surface reaction CHC_ads → CH_ads + C_ads at the Al/Sc-terminated (111) surface of Al3Sc
functional: harmonic transition-state theory on rev-vdW-DF2
remark: this method missed its lab check on barriers; an adsorbed atom has sunk below the surface
log10 of the backward rate constant in s⁻¹ (300 °C, per site at unit coverages): 0.3

the gas-phase dissociative electron attachment e⁻ + Te(OH)(OMe) → Te(OH) + OCH3⁻
functional: ωB97M-V//ωB97X-D3(BJ)
remark: not checked against measurements
thermochemical threshold energy at 0 K: 0.82 eV

reaction Ir(acac)(CO)2(g) + Al(C2H5)3(g) → IrAl(s) + CH3C(O)CHCCH2(g) + 3 C2H4(g) + 2 CO(g) + H2(g) + H2O(g), acac: acetylacetonate
functional: rev-vdW-DF2
remark: this method missed its lab check, putting depositions too far uphill
electronic reaction energy: 3.84 eV
reaction free energy with each gas at 1 bar (200 °C): -0.81 eV
reaction free energy with each gas at 1 bar (300 °C): -1.66 eV
reaction free energy with each gas at 1 bar (400 °C): -2.50 eV

SiH2OC(CF3)(CHC(CF3)(O))* → hfac* + SiH2* on Ru(0001), hfac: hexafluoroacetylacetonate
functional: rev-vdW-DF2
remark: this method missed its lab check
activation barrier from the adsorbed reactant: 0.38 eV

OH-terminated amorphous HfO2 (6.7 OH nm⁻²), reaction [C4H12NSi]* + Ru(tmm)(CO)3 → [C4H12NSi]Ru(tmm)(CO)2* + CO (Ru(tmm)(CO)3 = tricarbonyl(trimethylenemethane)ruthenium) at a full inhibitor layer of bis(dimethylamino)dimethylsilane (bound by SiMe2(NMe2)2 + H* → SiC4H12N* + C2H7N; 1.7 per nm²), 1.19 nm² cell, gas at 10 Pa
functional: transition-state theory on r2SCAN+rVV10
remark: not checked against measurements; an unconfirmed saddle; one patch of a glass that a learned potential made; with estimated vibrations
log10 of the prefactor of the reaction from the adsorbed state in s⁻¹ (250 °C): 13.2
log10 of the rate constant of the reaction from the adsorbed state in s⁻¹ (250 °C): -6.8

Ru + I system (two neutral atoms in free space), lowest electronic state found, relative to the separate atoms
functional: scalar-relativistic ωB97M-V
remark: not checked against measurements
interaction energy (1.4 Å apart): 48.13 eV
interaction energy (1.5 Å apart): 30.57 eV
interaction energy (1.6 Å apart): 18.93 eV
interaction energy (1.8 Å apart): 5.905 eV
interaction energy (2 Å apart): 0.255 eV
interaction energy (2.2 Å apart): -2.075 eV

m-zirconia, Ga replacing Zr, charge -1, no free-carrier scattering, 1e20 defects/cm³, averaged over directions
functional: HSE06 (partly with r2SCAN force constants) + T-matrix and Boltzmann transport
remark: the same calculation in r2SCAN missed its lab check on dopants that give free carriers; the defect's scattering is probably a little low; the host's anharmonic force constants fit less well than usual
lattice thermal conductivity at 300 K (free paths limited by boundaries to 20 nm): 4.59 W/(m K)
lattice thermal conductivity at 300 K (free paths limited by boundaries to 100 nm): 6.57 W/(m K)
lattice thermal conductivity at 300 K (free paths limited by boundaries to 1000 nm): 8.71 W/(m K)

Mo(110), with half a layer of O in threefold hollows (2×1), N atom (in C8H24N4Ta; bonded to 2 C and Ta, and to Mo of the surface) of reacted Ta(NMe2)5 (split into C8H24N4Ta (on Mo and O) and C2H6N (on Mo)), coverage 0.89 per nm²
functional: r2SCAN+rVV10
remark: other products may be lower
bond length N-C: 1.48 Å
bond length N-Ta: 2.24 Å
bond length N-Mo (to the surface): 2.47 Å
height above the adsorbate-free surface's top heavy atom: 1.2 Å

Mo lattice-matched in-plane to an Al(100) substrate
functional: r2SCAN+rVV10
biaxial misfit strain (positive if stretched) (against its own bcc (100)): -10.3 %
biaxial misfit strain (positive if stretched) (against fcc (100) at the same volume per atom): 0.7 %

S/NiAl(110) with 8.7 S atoms nm⁻² adsorbed on the originally clean surface, removal of one surface atom as Ni(g), 0.92 nm² cell
functional: r2SCAN+rVV10
remark: not checked against measurements; a rebuilt layer, which a real surface needn't reach; an upper bound
removal energy (at the easiest site found, with any ligands taken from the surface): 5.22 eV

a-SiO2 (1 OH per 6 Si, Si36O75H6 supercell), one CH4 molecule, at one cell's bottleneck, in a ring of 12 Si and 12 O atoms, centred 2.35 Å from the nearest atom of the undisturbed glass, closest contact H to O 2.11 Å
functional: r2SCAN+rVV10
remark: not checked against measurements; the glass is a bond-switching model
barrier to permeation (highest point of the easiest path through the glass, relative to the free gas): 0.62 eV
barrier to diffusion (highest point of the easiest path through the glass, relative to the lowest site): 1.00 eV
zero-point correction to the barrier to permeation: 0.10 eV

the Σ33 (225)[1-10] symmetric tilt grain boundary in fcc Au
functional: RPBE
remark: the same calculation in r2SCAN missed its lab check; a lower structure may exist; may depend on the cell's size
grain boundary energy: 0.222 J/m²

the fcc Ir(111) / 12.1 B atoms per nm² / fcc Ir(111) junction, listed from the bottom up, close-packed rows parallel, the two leads twinned
functional: DFT (PBEsol)
remark: the same calculation in r2SCAN missed its lab check; an idealized interface
work of separation (at the weakest cut): 4.89 J/m²

O-vacancy defect in amorphous Ga2O3, 180-atom sample no. 7, Fermi level at the conduction band minimum, against ½O2
functional: HSE06 (relaxed in HSE06)
remark: a learned potential made the glass; not checked against measurements; corrected for the glass's own relaxation
formation energy at the most stable site (charge 0): 2.65 eV

reaction CrO2Cl2(g) → CrO2Cl(g) + Cl(g)
functional: B2GP-PLYP-D3(BJ)//ωB97X-D3(BJ)
remark: not checked against measurements; the double hybrid and the other functionals disagree; spin-contaminated
bond dissociation energy at 0 K: 6.29 eV

silicon (Si) (space group No. 227), in shear on (111) along [1-10], other stresses relaxed
functional: r2SCAN meta-GGA
true shear stress (at 21% shear strain): 9.56 GPa
true shear stress (at 24.5% shear strain): 10.1 GPa
true shear stress (at 28% shear strain): 10.4 GPa
true shear stress (at 31.5% shear strain): 10.3 GPa
true shear stress (at 35% shear strain): 9.76 GPa